o-ErMnO3
functional: r²SCAN
net moment: 1.39 μB per atom

AgNiO2, (100) film, about 10 Å thick (on the ordered crystal's own axes)
functional: HISS
net moment: 0.25 μB per atom

orthorhombic Co4CuFePd6 (space group Pmm2)
functional: GGA-PBEsol
net moment: 1.05 μB per atom

hexagonal CoFe2 (11-20) surface (space group P-6m2), 4.9 Å slab
functional: HSEsol
net moment: 2.68 μB per atom

tetragonal Co5Hf4Zr (110) surface (space group P4/mmm), 8.8 Å slab
functional: GGA-PBEsol
remark: doubtful
net moment: 0.00 μB per atom

orthorhombic MgO3V (space group Cmcm)
functional: PBEsol+SOC
net moment: 0.20 μB per atom

VOF (space group P41212)
functional: HISS
net moment: 0.67 μB per atom

tetragonal CaFeMnSi2 (100) surface (space group I-4m2), 7.7 Å slab
functional: optB86b-vdW
net moment: 0.76 μB per atom